Simulation summary

compound, system, theory, remark, shortest Ta-N bond distance [Å], longest Ta-N bond distance [Å], Ta–O bond length to the adsorbate [Å]
"bare cubic TaN(100), distorted", "surface Ta atom (bonded to 5 N, and to O of the adsorbate; 0.1 Å below the adsorbate-free surface's top heavy atom) beside reacted N2O (split into N2 (on Ta) and O (on Ta)), coverage 0.65 per nm²", r2SCAN+rVV10, "the thin slab distorts; the surface is metastable, as it has a lower form; other products may be lower", 2.20, 2.66, 1.72